Computed values

## Mg₅Pd₄Sn [P4/mmm]
GGA-PBEsol results
remark: without LO-TO splitting
highest phonon wavenumber at q = 0 (without LO–TO splitting): 309 cm^-1

## CoPd2Ni [R3m]
PET-OMat-S (machine-learned potential) results
remark: without LO-TO splitting
highest phonon wavenumber at q = 0 (without LO–TO splitting): 270 cm^-1

## Mo₃CrC₄ [Imm2]
MACE-MPA-0 (machine-learned potential) results
remark: without LO-TO splitting
highest phonon wavenumber at q = 0 (without LO–TO splitting): 579 cm^-1

## ordered ReS₀.₅Te₁.₅ [P1̄]
PET-OMAD-S+D3(BJ) (machine-learned potential) results
remark: without LO-TO splitting
highest phonon wavenumber at q = 0 (without LO–TO splitting): 415 cm^-1

## LaRhGeO [P4/nmm]
MACE-MPA-0 (machine-learned potential) results
remark: without LO-TO splitting
highest phonon wavenumber at q = 0 (without LO–TO splitting): 391 cm^-1

## MgY₂S₃ [I4/mmm]
MACE-MPA-0 (machine-learned potential) results
remark: without LO-TO splitting
highest phonon wavenumber at q = 0 (without LO–TO splitting): 284 cm^-1

## Ca₂AgAuAs₂ [P6̄m2]
PET-MAD-S 1.6 (machine-learned potential) results
remark: without LO-TO splitting
highest phonon wavenumber at q = 0 (without LO–TO splitting): 223 cm^-1

## TaTi₂Si₃ [P2/m]
PET-OMAD-S (machine-learned potential) results
remark: without LO-TO splitting
highest phonon wavenumber at q = 0 (without LO–TO splitting): 384 cm^-1

## Sn₂GeS₂Se₄ [C2/m]
rVV10 results
remark: without LO-TO splitting
highest phonon wavenumber at q = 0 (without LO–TO splitting): 277 cm^-1

## Ag₄CuAl₃ [P2/m]
GGA-PBEsol results
remark: without LO-TO splitting
highest phonon wavenumber at q = 0 (without LO–TO splitting): 283 cm^-1

## BaPdAg₂Ga₄ [R3̄m]
MACE-MPA-0 (machine-learned potential) results
remark: without LO-TO splitting
highest phonon wavenumber at q = 0 (without LO–TO splitting): 138 cm^-1

## GaAlBAs3 [Cm]
GGA-PBEsol results
remark: without LO-TO splitting
highest phonon wavenumber at q = 0 (without LO–TO splitting): 603 cm^-1

## TlNbOF₄ [C2]
SevenNet-0 (machine-learned potential) results
remark: without LO-TO splitting
highest phonon wavenumber at q = 0 (without LO–TO splitting): 701 cm^-1

## SrSn₅ [Immm]
GGA-PBEsol results
remark: without LO-TO splitting
highest phonon wavenumber at q = 0 (without LO–TO splitting): 136 cm^-1

## Fr₂ThI₆ [P3̄m1]
PET-MAD-S 1.6 (machine-learned potential) results
remark: without LO-TO splitting
highest phonon wavenumber at q = 0 (without LO–TO splitting): 140 cm^-1

## MnRhCoZn [F4̄3m]
GGA-PBEsol results
remark: without LO-TO splitting
highest phonon wavenumber at q = 0 (without LO–TO splitting): 254 cm^-1

## TiTa₄Mn₅ [P4/mmm]
GGA-PBEsol results
remark: without LO-TO splitting
highest phonon wavenumber at q = 0 (without LO–TO splitting): 330 cm^-1

## WMo₂AlN₄ [P3m1]
GGA-PBEsol results
remark: without LO-TO splitting
highest phonon wavenumber at q = 0 (without LO–TO splitting): 780 cm^-1

## Na₃VBr₆ [C2]
GGA-PBEsol results
remark: without LO-TO splitting
highest phonon wavenumber at q = 0 (without LO–TO splitting): 257 cm^-1

## RuCo5Al6 [Cmmm]
GGA-PBEsol results
remark: without LO-TO splitting
highest phonon wavenumber at q = 0 (without LO–TO splitting): 423 cm^-1

## Zr₄N₅ [I4/m]
MACE-MPA-0 (machine-learned potential) results
remark: without LO-TO splitting
highest phonon wavenumber at q = 0 (without LO–TO splitting): 525 cm^-1

## In₂BP₃ [I4̄m2]
GGA-PBEsol results
remark: without LO-TO splitting
highest phonon wavenumber at q = 0 (without LO–TO splitting): 605 cm^-1

## Mn₂IrSi [F4̄3m]
r2SCAN meta-GGA results
remark: doubtful; without LO-TO splitting
highest phonon wavenumber at q = 0 (without LO–TO splitting): 275 cm^-1

## CoNi3Cu3 [R3m]
SevenNet-0 (machine-learned potential) results
remark: without LO-TO splitting
highest phonon wavenumber at q = 0 (without LO–TO splitting): 270 cm^-1